DFT results

Q: What does HSE12s+SOC give for a (100) slab of ordered In$_{0.8}$Ga$_{0.2}$P$_{0.8}$Sb$_{0.2}$ (Imm2) (6.3 Å film)?
A: The computed smallest direct gap is 0.823 eV.

Q: What does HSE06+D3(BJ) give for a Nb substitutional on Zr (NbZr) (site 1 of 3) in ordered Hf$_{0.25}$Zr$_{0.75}$S$_{1.75}$Se$_{0.25}$ (P3m1) (1 in 9) (remark: doubtful)?
A: The computed maximum gap around the Fermi energy is 0.388 eV, the total spin moment per cell is 0.500 μB and the largest single-site spin moment (m$_{max}$) is 0.290 μB.